Ge5Si7 (space group P3m1) / PBE / formation enthalpy: 0.0 eV per atom
I6NaRb2Sb (space group P4/mmm) / PBEsol / formation enthalpy: -1.1 eV per atom